NaCrS2 (space group P-3m1), on the lattice of NaRhS2 by LC-ωPBE => maximum site-projected spin moment 3.007 μB [lab value: unstrained NaCrS2 (R-3m): ordered moment = 2.48 μB (for Cr, powder neutron diffraction)]
Li2ThBi2 (space group P-3m1), at 2 GPa by LDA (VWN) => computed Eg 0.40 eV